| compound | space group | case | functional | remark | result |
|---|---|---|---|---|---|
| potassium copper gold chloride K2CuAuCl6 | No. 139 | +1.5% biaxial strain in the (001) plane, other dimensions held | PBEsol | - | strain-induced change in total energy 1.381 meV/atom; mean in-plane stress (negative in compression) 0.855 GPa |
| nickel silicide Ni5Si | No. 189 | +1.5% uniaxial strain along [11-20] | PET-MAD-S 1.6 (machine-learned potential) | - | strain-induced change in total energy 1.580 meV/atom; σ (uniaxial, tension positive) 3.241 GPa |
| PtZn8 | I4/mmm | +2% biaxial strain in the (001) plane, other dimensions held | MACE-MPA-0 (machine-learned potential) | - | strain-induced change in total energy 6.511 meV/atom; mean in-plane stress (negative in compression) 3.408 GPa |
| Mg3Pb4S3Se4 | No. 160 | +1.12% shear strain between [11-20] and [0001] | r2SCAN | - | strain-induced change in total energy 0.394 meV/atom; shear stress 0.465 GPa |
| InGa3BP5 | R3m | -2.25% biaxial strain in the (11-20) plane | MACE-MPA-0 (machine-learned potential) | - | strain-induced change in total energy 9.603 meV/atom; mean in-plane stress (negative in compression) -3.427 GPa |
| molybdenum cobalt nickel silicide MoCoNi2Si5 | No. 44 | +2% biaxial strain in the (100) plane | GFN1-xTB (tight binding) | - | strain-induced change in total energy 5.139 meV/atom; mean in-plane stress (negative in compression) 2.449 GPa |
| SrZnO2 | R-3m | -2% biaxial strain in the (10-10) plane | MACE-MPA-0 (machine-learned potential) | - | strain-induced change in total energy 6.633 meV/atom; mean in-plane stress (negative in compression) -2.732 GPa |
| zirconium molybdate | No. 164 | +2% uniaxial strain along [1-100], other dimensions held | rev-vdW-DF2 | - | strain-induced change in total energy 1.875 meV/atom; σ (uniaxial, tension positive) 2.256 GPa |
| CoIr3 intermetallic | No. 221 | +2.4% biaxial strain in the (001) plane, other dimensions held | PET-OMAD-S (machine-learned potential) | - | strain-induced change in total energy 34.61 meV/atom; mean in-plane stress (negative in compression) 16.80 GPa |
| silica | No. 14 | -2.25% biaxial strain in the (100) plane | PET-OMAD-S (machine-learned potential) | doubtful | strain-induced change in total energy 1.734 meV/atom; mean in-plane stress (negative in compression) -0.815 GPa |
| Cu4Cd2Ge2SeSTe6 | Cm | +3% biaxial strain in the (001) plane | PET-MAD-S 1.6+D3(BJ) (machine-learned potential) | - | strain-induced change in total energy 13.39 meV/atom; mean in-plane stress (negative in compression) 2.665 GPa |
| cubic lanthanum aluminate | - | +1% biaxial strain in the (001) plane | SevenNet-0 (machine-learned potential) | - | strain-induced change in total energy 2.240 meV/atom; mean in-plane stress (negative in compression) 3.195 GPa |
| In5AlGa2PAs7 | Pm | -4.5% biaxial strain in the (100) plane, other dimensions held | r2SCAN | - | strain-induced change in total energy 56.49 meV/atom; mean in-plane stress (negative in compression) -8.432 GPa |
| PtS2Se2Ti | No. 164 | -1.5% biaxial strain in the (11-20) plane | r2SCAN+rVV10 | - | strain-induced change in total energy 2.715 meV/atom; mean in-plane stress (negative in compression) -1.417 GPa |
| indium gallium aluminum phosphide InGaAl5P7 | No. 160 | +2% biaxial strain in the (0001) plane | PET-OMat-S (machine-learned potential) | - | strain-induced change in total energy 8.973 meV/atom; mean in-plane stress (negative in compression) 3.228 GPa |
| bismuth-IV | - | -3% uniaxial strain along [010], other dimensions held | PBEsol | doubtful | strain-induced change in total energy 7.086 meV/atom |